Simulation summary

| compound | space group | method | remark | formation energy per atom [eV per atom] |
|---|---|---|---|---|
| Ti2Pd | P4/nmm | vdW-DF-cx | - | -0.33 |
| cubic LiRb2Sb | F-43m | vdW-DF-cx | - | -0.47 |
| trigonal AlIn3PSb3 | P3m1 | hybrid DFT (HSE06) | doubtful: it includes the strain energy of another functional's geometry | -0.19 |
| CdZn2PBr3 | Pm | r2SCAN+rVV10 | - | -0.87 |
| tetragonal Al6Ir4NbTa | I4/mmm | DFT (r2SCAN) | - | -0.81 |
| orthorhombic ZnAuCsSe2 | Cmme | PET-MAD-S 1.6 (machine-learned potential) | - | -0.89 |
| trigonal Ti3Sc2N4 | P-3m1 | DFT (r2SCAN) | - | -1.87 |
| V2Ru | P-3m1 | DFT (LDA) | - | -0.31 |
| tetragonal Al4InPSb4 | I-4 | optB86b-vdW | - | -0.21 |
| V2CGe | P63/mmc | SevenNet-l3i5 (machine-learned potential) | - | -0.52 |
| tetragonal CrCu2S4 | I-42m | rVV10 | - | -0.49 |
| rhombohedral SnGe3 | R3m | DFT-PBEsol | - | 0.04 |
| Nb5Pb | Cmmm | MACE-MPA-0 (machine-learned potential) | - | 0.08 |
| TlSeS | P21/c | MS-B86bl | - | 0.04 |
| hexagonal AuKCl2 | P6_3/mmc | rSCAN | doubtful: it includes the strain energy of another functional's geometry | -1.22 |
| Zn2GeSiAs4 | I-42m | DFT (r2SCAN) | - | -0.22 |
| tetragonal Al3CuAs2Se2 | P-4m2 | r2SCAN+D3(BJ)-ATM | - | -0.66 |
| rhombohedral LuCaTeSe | R3m | hybrid DFT (HSE06) | doubtful: it includes the strain energy of another functional's geometry | -1.73 |
| orthorhombic CuScSe2 | Pnma | r2SCAN+D3(BJ)-ATM | doubtful: it includes the strain energy of another functional's geometry | -1.30 |
| tetragonal GaCu3 | I4/mmm | RPA@r2SCAN | - | -0.12 |
| CoAg2Cu | P4/mmm | DFT-PBEsol | - | 0.30 |
| trigonal Zn2Ti3Hf | P-3m1 | DFT (r2SCAN) | doubtful | -0.15 |
| K2MnF2Cl4 | I4/mmm | DFT-PBEsol | - | -1.87 |
| monoclinic VTiHfSi6 | Cm | DFT (r2SCAN) | - | -0.28 |
| CoGe2 | Pnnm | optPBE-vdW | - | -0.04 |
| SrAgZnGa | R3m | WC | doubtful: it includes the strain energy of another functional's geometry | -0.27 |
| monoclinic magnesium metastannate | P2_1/m | DFT (r2SCAN) | - | -2.24 |
| tetragonal PdKLiH2 | I4mm | hybrid DFT (HSE06) | doubtful: it includes the strain energy of another functional's geometry | -0.33 |
| hexagonal LuSeF | P-6m2 | SOGGA | doubtful: it includes the strain energy of another functional's geometry | -2.72 |
| trigonal TiSc2SrO6 | P-3m1 | DFT (r2SCAN) | - | -3.33 |
| trigonal Mg2B | P-3m1 | DFT (LDA) | - | 0.00 |
| tetragonal RuTi4 | I4/m | DFT (LDA) | doubtful: it includes the strain energy of another functional's geometry | -0.30 |